HSE06 gives a substitutional Bi impurity at the La site in hexagonal La$_{2}$O$_{3}$ (space group P$\bar{3}$m1) (q = +1, S = 1/2, approximately C_3v symmetry) (remark: this charge is never the stable one) a net spin on all the Bi atoms of 0.19 electrons, a net spin on all the La atoms of 0.00 electrons and a net spin on all the O atoms of 0.80 electrons.